crystal; space group; system; method; remark; net spin moment of the cell [μB]; largest spin moment on one atom [μB]
Al4N3P; Cmc21; O substituting for N (site 1 of 2), 1 in 18; r2SCAN+D4; -; 1; 0.088
zinc telluride (ZnTe); -; Ti on the Zn site (Ti_{Zn}), 1 out of 16; DFT-PBEsol; -; 2; 1.488
NiO₄Te; #74; neutral O vacancy defect (v_{O}) (next to 1 Ni and 2 Te), supercell of 24 atoms; r2SCAN+rVV10; not the ground state; 8; 1.655
cadmium mercury zinc sulfide (CdHgZn₂S₄); #6; Cu on the Cd site (Cu_{Cd}), 1 out of 4; DFT-PBEsol; doubtful; 0.094; 0.029